Task: estimate the r²SCAN result for a self-supporting film (orientation (101), thickness 1.19 nm) of tetragonal tungsten silicide [I4/mmm] ([1-1-1] transport at 300 K, 12 atomic layers, two Si-terminated surfaces with an as-cut outer Si–W interlayer distance of 0.99 Å) (remark: not checked against measurements).
Answer: width-normalised Sharvin conductance G$_{Sh}$/W 6.71 G₀/nm, ballistic conductance normalised to cross-sectional area 0.437 ×10¹⁵ S/m², ballistic conductance per unit area normalised by its bulk value 2.87 and (σ/τ)/(σ/τ)_bulk at equal constant τ 1.34

Task: estimate the r²SCAN result for a Zn atom (bonded to 5 O; 3.70 Å from the defect) at interstitial H (charge +1; as a hydroxyl; nearest metals Zn at 2.4 Å, Ga at 2.6 Å, Ga at 2.6 Å, In at 3.1 Å and Zn at 3.2 Å) in amorphous InGaZnO4 of low density (5.53 g/cm³) (remark: not checked against measurements; a learned potential made the glass; without the cell's charged background, about 0.2 eV higher per unit of positive charge; with the core hole its sign may differ).
Answer: initial-state Zn 1s core-level binding energy shift relative to the Zn average in the defect-free film -0.68 eV and defect-induced initial-state shift in the Zn 1s binding energy of the same atom 0.05 eV

Q: What does r²SCAN give for the nitrogen-fluorine pair (N$_{\mathrm{O}}$–F$_{\mathrm{O}}$) in bixbyite indium sesquioxide [Ia-3] (most stable configuration of each charge state) (remark: not checked against measurements)?
A: The relaxation volume in charge state 0 is 4.0 Å^3, the biaxial strain coefficient of the defect formation energy ((001) plane, tensile positive), lowest value over all orientations, charge state 0 is -52 meV/%, the max. slope of formation energy vs. (001) biaxial tensile strain across orientational variants of the defect, charge 0 is -35 meV/%, the rate of change of the formation energy with uniaxial-stress tensile strain along [110], q = 0, lowest value over orientations is -22 meV/% and the strain derivative of the defect formation energy for uniaxial stress along [110] (tensile strain positive), charge state 0, maximum over defect orientations is -2 meV/%.

Q: What does ωB97M-V//ωB97X-D3(BJ) give for the gas-phase dissociative electron attachment e⁻ + MoF3(NH2) → MoF3⁻ + NH2 (remark: not checked against measurements; a ground state's spin is unsure)?
A: The thermochemical threshold at 0 K is 1.68 eV.

Task: estimate the DLPNO-CCSD(T)/CBS//B3LYP-D4 plus ωB97M-V/SMD solvation result for HF-induced Si–C bond scission in Si(OSiH$_3$)$_3$–CH$_3$ (low-k OSG cluster model) in water (reactants plus 3 explicit H2O, etchant conc. 1 M, direct non-adduct route) (remark: this method missed its lab check).
Answer: ΔG‡ at 25 °C (maximum rise in G from the reactants or any prior minimum) 187.1 kJ/mol and log10 of the pseudo-first-order Eyring rate constant per bond in s⁻¹ at 25 °C and 1 mol/L etchant -20.0

Task: estimate the PBEsol + Boltzmann transport with a constant mean free path result for monoclinic BaAs$_3$ [C2/m] (crystal structure from r²SCAN, lattice constants ordered c < b < a) (remark: the same calculation in r2SCAN missed its lab check; without dispersion, so weakly bound layers or chains may lie too far apart; it has a gap, or nearly one, in some functional, so may be no metal; so anisotropic that a polycrystal's value can lie far from the mean).
Answer: Hall carrier density at 295 K from the absolute value of the average Hall coefficient 0.177 ×10²² cm⁻³ and μ$_{Hall}$/ℓ (T = 295 K, MFP ℓ in nm) 2.59 cm²/Vs

Task: estimate the r²SCAN result for an O atom (bonded to 2 In and 2 Zn at 2.02 to 2.19 Å) in amorphous 5:1:6 indium-gallium-zinc oxide (sample 1, generated by quenching, no defect introduced) (remark: such values missed their lab check; a learned potential made the glass).
Answer: ¹⁷O quadrupolar coupling constant C_Q 2.38 MHz and quadrupolar asymmetry 0.60

Q: What does RPBE give for Ni3/Co(0001) (most stable flat-lying geometry)?
A: The d$_{min}$(Ni-Ni) in the cluster is 2.44 angstrom, the d$_{min}$(Co_surf) is 2.37 angstrom, the Bader charge transfer from the cluster to the support (positive when the cluster loses electrons) is -0.11 e, the net Hirshfeld spin moment of the cluster is 2.7 μ_B and the adhesion energy of the cluster to the support, without cluster relaxation energy (positive = attractive) is 6.38 eV.